Crystal; Symmetry; System; Functional; Calculated lowest direct bandgap [eV]
La4Y2O9; C2/m; +0.8% biaxial strain in the (001) plane; DFT (LDA); 3.894